First-principles data

[r2SCAN meta-GGA] tetragonal BaNi2As2: elastic shear modulus = 29 GPa, Young's modulus = 76 GPa
[r2SCAN meta-GGA] UPt2In7 (I4/mmm): elastic shear modulus = 44 GPa, Young's modulus = 114 GPa
[DFT (PBE)] Os2VGa (Fm-3m): elastic shear modulus = 123 GPa, Young's modulus = 320 GPa
[r2SCAN meta-GGA] Pt9B (P-31m): elastic shear modulus = 32 GPa, Young's modulus = 92 GPa
[r2SCAN meta-GGA] EuOs2As2 (I4/mmm): elastic shear modulus = 43 GPa, Young's modulus = 108 GPa
[r²SCAN+rVV10] TlGeTe3 (R-3): elastic shear modulus = 9 GPa, Young's modulus = 24 GPa
[r2SCAN meta-GGA] MgPtSi (Pnma): elastic shear modulus = 44 GPa, Young's modulus = 118 GPa
[r²SCAN+rVV10] K2NaGaAs2 (Ibam): elastic shear modulus = 16 GPa, Young's modulus = 39 GPa
[DFT (PBE)] Ta3Sb (Pm-3n): elastic shear modulus = 83 GPa, Young's modulus = 216 GPa
[r2SCAN meta-GGA] Co9Ga8Ge2 (R-3m), no spin: elastic shear modulus = 71 GPa, Young's modulus = 189 GPa
[r2SCAN meta-GGA] LiEuAs (P6_3/mmc): elastic shear modulus = 39 GPa, Young's modulus = 91 GPa
[r2SCAN meta-GGA] CsRhO2 (C2/m): elastic shear modulus = 14 GPa, Young's modulus = 36 GPa
[r²SCAN+rVV10] Cu2MgBr4 (I-42m): elastic shear modulus = 10 GPa, Young's modulus = 26 GPa
[r2SCAN meta-GGA] GdGa (Cmcm): elastic shear modulus = 40.6 GPa, Young's modulus = 101 GPa
[r2SCAN meta-GGA] ScMgSi (Pnma): elastic shear modulus = 56 GPa, Young's modulus = 137 GPa
[r2SCAN meta-GGA] Gd2Pd4PtHg (Pmmm): elastic shear modulus = 44 GPa, Young's modulus = 119 GPa